formula & space group & case & method & remark & result \\
\hline
tetragonal La3Ta2N5Se2 & I4/mmm & conduction electrons & r²SCAN with spin–orbit coupling & The undoped crystal's own electrons and holes change the coefficient by 10 μV/K or more up to 10¹⁸ per cm³ at 600 K and up to 10¹⁹ at 900 K, and the second set's often at heavier doping and lower temperature too. Those values hang on the gap, and on giving electrons and holes the same relaxation time. r2SCAN usually makes a gap too narrow. HSE06 gives these bands a gap of 0.72 eV & maximum S²σ/τ at room temperature 4.5 ×10¹⁰ W/(m K² s); maximum S²σ/τ at 600 K 11 ×10¹⁰ W/(m K² s); maximum S²σ/τ at 900 K 24 ×10¹⁰ W/(m K² s) \\
CaO2 & Immm & electrons & r²SCAN with spin–orbit coupling & - & Seebeck coefficient (1e+18 cm⁻³ doping, 900 K) -724 μV/K; Seebeck coefficient (1e+19 cm⁻³ doping, 900 K) -526 μV/K; Seebeck coefficient (1e+20 cm⁻³ doping, 900 K) -330 μV/K; Seebeck coefficient (1e+21 cm⁻³ doping, 900 K) -147 μV/K \\
Al2SbAs & I-42d & - & r²SCAN+rVV10 & - & S11 + S12 at 0 K 9.91 1/TPa; S13 at 0 K -4.84 1/TPa; S33 at 0 K 14.8 1/TPa \\
Na2Cd(SO4)2·2H2O & P21/c & - & DFT-r2SCAN & - & phonon free energy F_ph(50 K) 131 meV per atom; phonon free energy F_ph(100 K) 129 meV per atom; phonon free energy F_ph(200 K) 119 meV per atom; phonon free energy F_ph(298 K) 103 meV per atom; phonon free energy F_ph(600 K) 27 meV per atom; phonon free energy F_ph(1000 K) -122 meV per atom \\
rhombohedral ScIn(BO3)2 & R-3 & absolute temperature 600 K & DFT-r2SCAN & - & median free path of the heat carriers 24 nm; median phonon group velocity (heat-carrying modes) 3.7 km s⁻¹; median lifetime of heat-carrying phonons 5.1 ps \\
KAuSe2 & P4/mbm & at 300 K & r²SCAN+rVV10 & - & κ_lat (a axis) 0.83 W m⁻¹ K⁻¹; b-direction phonon thermal conductivity k_ph 0.83 W m⁻¹ K⁻¹; c-axis lattice thermal conductivity 7.7 W m⁻¹ K⁻¹ \\
cubic HfW2O8 & - & - & DFT-r2SCAN & signs depend on the cell's orientation & piezoelectric coefficient e14 0.17 C/m2 \\
Tl3VF6 & R-3m & - & r²SCAN+U & - & E_f -2.47 eV per atom \\